Computed values

[r2SCAN+rVV10] clean (110) surface of molybdenum, surface Mo atom (bonded to 10 Mo, and to Cl of the adsorbate; level with the adsorbate-free surface's top heavy atom; one of 3 alike) beside the adsorbed product of the step SiH2Cl* → SiH2* + Cl* (earlier: SiH2Cl2 dissociates at its bond to Cl), coverage 0.89 per nm² (remark: the product may have lower forms): shortest Mo–Mo bond length = 2.66 Å, longest Mo-Mo bond distance = 3.14 Å, surface–adsorbate Mo–Cl bond length = 2.52 Å